Task: estimate the harmonic transition-state theory on optB88-vdW//rev-vdW-DF2 result for the MoSi₂(112) surface reaction CO₂* → CO* + O* (tetragonal structure, Si-terminated slab, 12.1 at./nm² of preadsorbed O) (lateral cell area: 1.24 nm²) (remark: the same calculation in rev-vdW-DF2 missed its lab check on clean surfaces' barriers; the layer has a lower arrangement that the search missed; the barrier may be too high, as the path starts above the reactants' lowest state; the surface itself rearranges; the layer rearranges into a higher form than its reference, and a lower one may exist; may include a further rebuilding of the surface).
Answer: common logarithm of the reaction probability per surface collision from the gas phase at 300 °C, layer blocking not included -5.8